r2SCAN predicts that a neutral Zn-on-Cu antisite (4-fold site) in Cu5ZnO8 (space group F-43m) (28-atom cell) has an average outward movement of the atoms coordinating the defect site of 0.019 Å and a max. displacement of host atoms of 0.019 Å. HSE06 predicts that CF₂LuSc (space group C2/m) has an atomic volume of 13.3 Å3/atom. LDA gives Pt₅Rh₇ (space group C2/m) (remark: doubtful: it includes the strain energy of another functional's geometry) a formation enthalpy of 0.00 eV/atom. PBEsol gives an Ag-on-Ru substitution (Ag(Ru)) in Ga₃RuTb (space group Pm3̄m) (1 in 6) (remark: doubtful) a substitutional energy of 0.90 eV.